DFT results

rev-vdW-DF2 predicts that NiCp(NO) adsorbed on Ni(111) has an intra-adsorbate N–O bond length of 1.30 Å.